DFT results

1. bulk LaF3 (P-3c1), etch reaction LaF3(s) + 2 CH3CN(g) → LaF3(CH3CN)2(g): ωB97M-V//r²SCAN+rVV10 (remark: only r2SCAN+rVV10 has a lab check's verdict) overall energy of reaction per atom etched 3.12 eV